With PET-MAD-S 1.6 (machine-learned potential), we obtain for MgCd3Zn2S6 (space group P3m1, no. 156) (-3% biaxial strain in the (11-20) plane, other dimensions held) a strain energy of 19.70 meV/atom and a ⟨σ_∥⟩ (tension positive) of -4.838 GPa.
With HSE06+D3, we obtain for C16H11BrO (space group P21/c, no. 14) (at 1 GPa) a calculated minimum direct band gap of 2.668 eV and a hole effective mass m_h* harmonically averaged over directions of 3.391 m0.
Calculations on CO2 (space group R-3c, no. 167) with HISS yield a calculated band gap of 9.5 eV.
Calculations on SrS3 (space group P-421m) with HSE06 yield a calculated band gap of 2.6 eV.
With PET-OMat-S (machine-learned potential), we obtain for Hf2Fe6B (space group Fm-3m) (remark: without LO-TO splitting) a maximum zone-center phonon frequency (no LO-TO splitting) of 565 cm⁻¹.
With r²SCAN+rVV10, we obtain for VSn3Se5Te3 (space group P3m1) a cell volume per atom of 27 Å³/atom.
With SOGGA, we obtain for Y2CoNi4Si3 (space group P-4m2, no. 115) (+1% uniaxial strain along [100]) a cell volume per atom of 14 Å³/atom.
Calculations on YPtSiGe (space group Cm, no. 8) with r2SCAN yield a density of states N(E) averaged over approximately E_F ± 0.4 eV of 0.291 states/eV per atom and an energy relative to the C2/m ordering of 5.333 meV/atom.
With HSEsol, we obtain for C24H18N6 (space group P-1, no. 2) (at 1.5 GPa) a calculated minimum direct band gap of 0.519 eV.
With vdW-DF-cx, we obtain for TaP (space group I41md, no. 109) (+3% biaxial strain in the (100) plane) a cell volume per atom of 16 Å³/atom.
In experiments on unstrained Co (phase not stated), the ordered moment is 1.71 μB (for Co, spin moment, 3d plus 4s, neutron diffraction). With PBEsol, we obtain for ε-Co (space group P4132, no. 213) (-4.5% biaxial strain in the (110) plane) a density of states N(E) averaged over approximately E_F ± 0.4 eV of 1.057 states/eV per atom, a spin polarization near the Fermi level of -56.80 %, a largest on-site spin moment of 1.712 Bohr magnetons, a strain energy of 60.25 meV/atom and a ⟨σ_∥⟩ (tension positive) of -20.83 GPa.
With r2SCAN, we obtain for V4AgAuS8 (space group Cm) (at 3 GPa) a density of states N(E) averaged over approximately E_F ± 0.4 eV of 0.562 states/eV per atom.